Q: What does r2SCAN+rVV10 give for erniggliite (SnTl2As2S6)?
A: The mean net atomic charge of Tl from Bader analysis is 0.66 e, the mean net atomic charge of Sn from Bader analysis is 1.66 e, the mean net atomic charge of As from Bader analysis is 0.82 e and the mean net atomic charge of S from Bader analysis is -0.77 e.

Q: What does r²SCAN give for Cr2WNb (Fm-3m)?
A: The slope of ln(magnetic moment) vs. ln(volume) is 11.0 and the bulk modulus is 233 GPa.

Task: estimate the r²SCAN result for SrMgAgSi2 (I-4m2).
Answer: CIE 1976 lightness 71, a* value -1, CIELAB yellow-blue coordinate b* -1 and CIELAB chroma 1

Q: What does r2SCAN+rVV10 give for Ba(AsF6)2 (P1)?
A: The hydrostatic pressure coefficient of the energy gap is -13.0 meV/GPa, the computed hydrostatic deformation potential of the gap (dE_g/dlnV) is 0.25 eV, the computed direct-gap volume deformation potential aV is -0.10 eV and the bulk modulus is 19.3 GPa.

Task: estimate the r²SCAN result for CuYb2Li7N4 (Imm2).
Answer: dNN(Cu–N) 1.84 angstrom, dNN(Li–N) 1.85 angstrom and dNN(Yb–N) 2.39 angstrom

Task: estimate the r2SCAN+U result for Li3Co9O16 (P1).
Answer: spin splitting between the valence band edges 0.07 eV and spin splitting between the conduction band edges 0.01 eV

Task: estimate the r²SCAN result for TcCa2NaH6 (Fm-3m).
Answer: average electron effective mass 1.00 m_0

Task: estimate the r2SCAN+rVV10 result for C10H16Ag2I4N4 (P-1).
Answer: average electron effective mass 2.30 m_0

Task: estimate the r²SCAN result for In2YSr (P4/mmm).
Answer: bare Drude plasma energy 4.60 eV, lowest bulk plasmon energy 11.61 eV, plasmonic quality factor −ε1/ε2 at 633 nm 0.11, αs (opaque sample) 40 %, visible transmittance T_vis at a film thickness of 10 nm 19 % and hyperbolic bandwidth 0.00 eV

Task: estimate the r²SCAN result for Rh6CaSiSb3 (P-6m2).
Answer: principal component of the electric field gradient at the antimony site 11.9 ×10²¹ V/m², EFG asymmetry parameter η at the Sb site 0.84, size of the Sb NMR quadrupolar coupling CQ 157 MHz and frequency of the uppermost Sb NQR line 42.5 MHz

Task: estimate the r2SCAN+rVV10 result for C5H14AsNO4 (P21).
Answer: formation energy relative to the convex hull 100 meV per atom, cohesive energy 4.13 eV atom⁻¹ and crystallographic density Dx 1.81 g/cm³

Q: What does r2SCAN+rVV10 give for Ag2SbTe2Se (Cmc21)?
A: The principal component of the electric field gradient at the silver site is 5.38 ×10²¹ V/m², the EFG asymmetry parameter η at the Ag site is 0.70, the principal component of the electric field gradient at the antimony site is -15.6 ×10²¹ V/m², the EFG asymmetry parameter η at the Sb site is 0.06, the size of the Sb NMR quadrupolar coupling CQ is 205 MHz and the frequency of the uppermost Sb NQR line is 61.4 MHz.